DFT results

[r²SCAN] amorphous InGaZnO4 of low density (5.53 g/cm³), In atom (bonded to 4 O; to 5 O without the defect; 2.79 Å from the defect) at an O vacancy holding two H (charge 0; as two H on metals; the missing O was bonded to 3 In and 1 Ga; nearest metals Ga at 1.9 Å, In at 2.3 Å, In at 2.4 Å, In at 2.8 Å and In at 3.6 Å) (remark: such values missed their lab check, which had only other elements; a learned potential made the glass; includes a lasting rearrangement of the glass): ¹¹⁵In nuclear quadrupole coupling constant (C_Q) = -218 MHz, EFG asymmetry parameter η = 0.71